Task: estimate the r²SCAN+rVV10 result for ordered SrBr1.6Cl0.4 (P4/n).
Answer: square root of the c-axis mean-square displacement (MSD) of Sr at 298 K 0.123 Å, rms displacement of Sr perpendicular to c at 298 K 0.118 Å, square root of the c-axis mean-square displacement (MSD) of Br at 298 K 0.137 Å, rms displacement of Br perpendicular to c at 298 K 0.127 Å, square root of the c-axis mean-square displacement (MSD) of Cl at 298 K 0.117 Å and rms displacement of Cl perpendicular to c at 298 K 0.120 Å